low-density a-InGaZnO₄ (ρ = 5.53 g/cm³), O atom (bonded to 1 Ga and 2 Zn at 1.81 to 1.94 Å), melt-quench model no. 8, without defects | DFT (r2SCAN) (remark: such values missed their lab check; a learned potential made the glass) | electric quadrupole coupling constant C_Q of the O-17 nucleus: 4.36 MHz | asymmetry parameter of the nuclear quadrupole interaction: 0.78